Calculated properties

HISS run on SiO2 on Si(001), Si dangling bond (backed by three Si, a model of the Pb1 centre) with As in place of the Si near the interface, 0.7 Å into the Si from interface 2 (remark: one site in one model; shallow levels aren't counted) finished: q for all EF within the Si band gap = 0.00 e